Simulation summary

Q: What does r2SCAN+U give for layered LiFeO2 in #166?
A: The distance to the next valence band of its spin is 0.00 eV.

Task: estimate the r²SCAN result for PdTeO4 in Pbcn.
Answer: distance to the next valence band of its spin 0.00 eV

Task: estimate the r2SCAN+U result for Sr7CaMnTi7O24 in R3m.
Answer: distance to the next valence band of its spin 0.00 eV

Task: estimate the r²SCAN result for Cu2MgV2O8 in #14.
Answer: distance to the next valence band of its spin 0.00 eV

Task: estimate the r2SCAN+U+rVV10 result for NaBiMn2Cl8 in #10.
Answer: distance to the next valence band of its spin 0.00 eV

Q: What does r2SCAN+rVV10 give for C16H12NiO12 in #2?
A: The distance to the next valence band of its spin is 0.04 eV and the distance to the valence top of the other spin is 0.04 eV.

Q: What does r²SCAN give for CsPdAlF6 in #62?
A: The distance to the next valence band of its spin is 0.00 eV.

Task: estimate the r²SCAN result for Rb2CuCr4O14·2H2O in #2.
Answer: distance to the next valence band of its spin 0.62 eV and distance to the valence top of the other spin 0.31 eV

Task: estimate the r2SCAN+rVV10 result for BaAgCmSe3 in Cmcm.
Answer: distance to the next valence band of its spin 0.00 eV

Q: What does r²SCAN give for NdMnSbO in #129?
A: The distance to the next valence band of its spin is 0.00 eV.

Task: estimate the r2SCAN+rVV10 result for CsCoTiSe3 in #11.
Answer: distance to the next valence band of its spin 0.11 eV

Task: estimate the r²SCAN result for TlPt(SO4)2 in C2/m.
Answer: distance to the next valence band of its spin 0.05 eV

Q: What does r2SCAN+U give for BaCoNbO5 in C2/c?
A: The distance to the next valence band of its spin is 0.00 eV.

Task: estimate the r2SCAN+U result for Ra4Mn3AmO12 in #166.
Answer: distance to the next valence band of its spin 0.00 eV

Task: estimate the r2SCAN+rVV10 result for CsRb2ZrCl8 in #10.
Answer: distance to the next valence band of its spin 0.88 eV

Q: What does r²SCAN give for SrCuIrO6 in #5?
A: The distance to the next valence band of its spin is 0.05 eV.

Task: estimate the r2SCAN+U result for LiCr3O8 in C2/m.
Answer: distance to the next valence band of its spin 0.06 eV

Q: What does r²SCAN give for Sr2InRuO6 in #14?
A: The distance to the next valence band of its spin is 0.12 eV.

Task: estimate the r2SCAN+rVV10 result for GdTmH2Cl4 in #187.
Answer: distance to the next valence band of its spin 0.22 eV

Task: estimate the r²SCAN result for NaPdPtO4 in #74.
Answer: distance to the next valence band of its spin 0.00 eV

Task: estimate the r2SCAN+U result for Mn2ZrO6 in C2/m.
Answer: distance to the next valence band of its spin 0.00 eV

Q: What does r2SCAN+U give for CeMgInCl6 in #163?
A: The distance to the next valence band of its spin is 0.00 eV and the distance to the valence top of the other spin is 0.55 eV.

Task: estimate the r²SCAN result for CdPuF5 in C2/c.
Answer: distance to the next valence band of its spin 0.00 eV

Q: What does r²SCAN give for BaLaCuO2(BO3) in #100?
A: The distance to the next valence band of its spin is 0.75 eV.